Computed values

In-for-Si substitution near the interface of a-SiO2 capping a-InGaZnO4 (model 2), distance to interface 1 = 5.7 Å, in a-SiO2, O coordination number 4 by TASK (remark: one site in one model; involves a charge at which the stack's own anions bond to each other; the same calculation in HSE06 missed its lab check) → spacing of the (q/q−1) and (q+1/q) charge transition levels, U_eff = ε(q/q−1) − ε(q+1/q), at q = 0 0.65 eV
near-interface oxygen vacancy in the a-Al2O3/ZnO(11-20) stack, distance to interface 1 = 1.7 Å, in a-Al2O3, Al coordination number 3 by HSE06 (remark: one site in one model; a nearby site is lower; a lower state of another sort isn't counted; a lower structure may be missing; this method missed its lab check) → spacing of the (q/q−1) and (q+1/q) charge transition levels, U_eff = ε(q/q−1) − ε(q+1/q), at q = +1 -0.88 eV